* InGe6Te8 [R-3], sheet, 2 layers: r2SCAN meta-GGA electronic density of states near the Fermi level (within about 0.2 eV) 0.525 states/eV per atom
* TiMoN2 [P-3m1], (10-10) surface, 4.9 Å film: r2SCAN meta-GGA electronic density of states near the Fermi level (within about 0.2 eV) 0.500 states/eV per atom
* cubic PdAl(110) slab [P2$_1$3, #198], slab thickness = 13.7 Å: GGA-PBEsol electronic density of states near the Fermi level (within about 0.2 eV) 0.369 states/eV per atom
* rhombohedral Ca$_2$Mg$_4$Zn(0001) slab [R$\bar{3}$m, #166], slab thickness = 14.8 Å: r2SCAN meta-GGA electronic density of states near the Fermi level (within about 0.2 eV) 0.664 states/eV per atom
* tetragonal PdNi$_2$Al$_3$(101) slab [P4/mmm, #123], slab thickness = 5.5 Å: r2SCAN meta-GGA electronic density of states near the Fermi level (within about 0.2 eV) 0.527 states/eV per atom
* tetragonal Pd$_4$NiIn$_5$(101) slab [P4/mmm, #123], slab thickness = 12.6 Å: HISS electronic density of states near the Fermi level (within about 0.2 eV) 0.297 states/eV per atom
* Mn5FeCo4 [P4/mmm], (110) surface, 7.9 Å film: GGA-PBEsol (remark: doubtful) electronic density of states near the Fermi level (within about 0.2 eV) 1.070 states/eV per atom, spin polarization near the Fermi level 30.26 %, largest atomic spin magnetic moment 3.185 Bohr magnetons
* LaScNi2Sn2 [P-3m1], (10-10) surface, 7.6 Å film: HSE03 electronic density of states near the Fermi level (within about 0.2 eV) 0.645 states/eV per atom
* InPd4Sb3 [Imm2], (010) surface, 11.2 Å film: r2SCAN+SOC electronic density of states near the Fermi level (within about 0.2 eV) 0.606 states/eV per atom
* hexagonal ScAl$_2$(11$\bar{2}$0) slab [P6/mmm, #191], slab thickness = 6.7 Å: HSE06 hybrid DFT electronic density of states near the Fermi level (within about 0.2 eV) 0.512 states/eV per atom
* ScNbGe, (001)-oriented film, thickness t ≈ 7 Å (ordered-cell indices): HSE06 hybrid DFT electronic density of states near the Fermi level (within about 0.2 eV) 0.562 states/eV per atom
* monoclinic Ti$_2$WCu$_4$Al(010) slab [P2$_1$/m, #11], slab thickness = 5.0 Å: HSE06 hybrid DFT (remark: doubtful: the average over energy may be far from the value at the Fermi level itself, and can even change the other way) electronic density of states near the Fermi level (within about 0.2 eV) 0.415 states/eV per atom
* tetragonal TiPt$_2$Cu(110) slab [P4/mmm, #123], slab thickness = 9.1 Å: HSE06 hybrid DFT electronic density of states near the Fermi level (within about 0.2 eV) 0.286 states/eV per atom
* orthorhombic YScPd(001) slab [Pnma, #62], slab thickness = 8.3 Å: HSE06 hybrid DFT electronic density of states near the Fermi level (within about 0.2 eV) 0.915 states/eV per atom
* tetragonal Hf$_2$Zr$_2$NbN$_5$(110) slab [I4mm, #107], slab thickness = 9.0 Å: HSE03 electronic density of states near the Fermi level (within about 0.2 eV) 0.212 states/eV per atom
* rhombohedral Sc$_3$O(10$\bar{1}$0) slab [R$\bar{3}$c, #167], slab thickness = 4.8 Å: HSE06 hybrid DFT electronic density of states near the Fermi level (within about 0.2 eV) 0.528 states/eV per atom
* TiTa2Ge3Si3 [C2], (001) surface, 6.7 Å film: r2SCAN+rVV10 electronic density of states near the Fermi level (within about 0.2 eV) 0.843 states/eV per atom
* MgSc$_3$Ir$_2$, (110)-oriented film, ~9 Å thick, indexed on the ordered crystal's axes, outermost Ir replaced by Pt: GGA-PBEsol (remark: doubtful) electronic density of states near the Fermi level (within about 0.2 eV) 0.707 states/eV per atom
* hexagonal Zr$_2$PbC(11$\bar{2}$0) slab [P6$_3$/mmc, #194], slab thickness = 6.7 Å: HSEsol electronic density of states near the Fermi level (within about 0.2 eV) 0.464 states/eV per atom
* SrPdAl3 [I4mm], (100) surface, 10.8 Å film: HSEsol (remark: doubtful) electronic density of states near the Fermi level (within about 0.2 eV) 0.459 states/eV per atom
* tetragonal Ti$_4$Co$_5$Ag(101) slab [P4/mmm, #123], slab thickness = 11.7 Å: r2SCAN meta-GGA (remark: doubtful) electronic density of states near the Fermi level (within about 0.2 eV) 0.471 states/eV per atom, spin polarization near the Fermi level 35.32 %, largest atomic spin magnetic moment 1.890 Bohr magnetons
* BaAuZn2Si [I4mm], (100) surface, 6.6 Å film: TASK electronic density of states near the Fermi level (within about 0.2 eV) 0.426 states/eV per atom
* FeCo$_5$Al$_4$, (110)-oriented film, roughly 8 Å in thickness, outermost Al sites occupied by Ga: GGA-PBEsol electronic density of states near the Fermi level (within about 0.2 eV) 0.697 states/eV per atom, spin polarization near the Fermi level -16.62 %, largest atomic spin magnetic moment 2.853 Bohr magnetons
* orthorhombic TiW(110) slab [Cmme, #67], slab thickness = 6.4 Å: r2SCAN meta-GGA electronic density of states near the Fermi level (within about 0.2 eV) 1.390 states/eV per atom
* trigonal Mg$_2$LaAs$_2$(10$\bar{1}$1) slab [P$\bar{3}$m1, #164], slab thickness = 10.0 Å: DFT-LDA electronic density of states near the Fermi level (within about 0.2 eV) 0.471 states/eV per atom
* YSc2Al6 [P6/mmm], (10-10) surface, 6.7 Å film: r2SCAN meta-GGA (remark: doubtful) electronic density of states near the Fermi level (within about 0.2 eV) 0.640 states/eV per atom
* InNiBi [F-43m], (110) surface, 11.2 Å film: HSE06 hybrid DFT electronic density of states near the Fermi level (within about 0.2 eV) 0.279 states/eV per atom
* monoclinic NbMo$_2$Se$_6$ [Cm, #8], ultrathin sheet, 1-layer slab: rVV10 electronic density of states near the Fermi level (within about 0.2 eV) 0.554 states/eV per atom
* NbPdSi [Pnma], (010) surface, 9.4 Å film: HSE06 hybrid DFT electronic density of states near the Fermi level (within about 0.2 eV) 0.540 states/eV per atom
* Ta2Mo5 [R-3m], (10-11) surface, 11.4 Å film: r2SCAN meta-GGA electronic density of states near the Fermi level (within about 0.2 eV) 0.723 states/eV per atom
* tetragonal Ag$_9$Cu(110) slab [P4/m, #83], slab thickness = 13.5 Å: r2SCAN meta-GGA electronic density of states near the Fermi level (within about 0.2 eV) 0.274 states/eV per atom
* hexagonal CaHgSn(10$\bar{1}$0) slab [P6$_3$mc, #186], slab thickness = 12.5 Å: GGA-PBEsol electronic density of states near the Fermi level (within about 0.2 eV) 0.425 states/eV per atom